compound, case, theory, remark, result
bare Ru(0001), "reaction Ru(dmbd)(CO)3 → Ru(dmbd)(CO)2* + CO* (Ru(dmbd)(CO)3 = tricarbonyl(2,3-dimethylbutadiene)ruthenium) at a full inhibitor layer of butanal (bound by butanal → C4H7O* + ½ H2; 3.8 per nm²), 1.57 nm² cell", rev-vdW-DF2//r2SCAN+rVV10, "not checked against measurements; the inhibitors move aside, over an unknown barrier", reaction energy (from the separated reactants to the adsorbed products) -0.61 eV
"monoclinic ZrO₂(1̄11), hydroxylated (4.5 bridging OH per nm²)", "reaction O-H* + Hf(MeCp)2Me2 → O-Hf(MeCp)Me2* + MeCpH (Hf(MeCp)2Me2 = dimethylbis(methylcyclopentadienyl)hafnium), 1.33 nm² supercell", r2SCAN+rVV10, not checked against measurements, "reaction energy (from the separated reactants to the adsorbed products) -1.32 eV; reaction energy (from the separated reactants to the separated products) -0.56 eV; reaction energy (from the separated reactants to the separated products, with the surface annealed) -1.07 eV; desorption energy of the gaseous product 0.76 eV"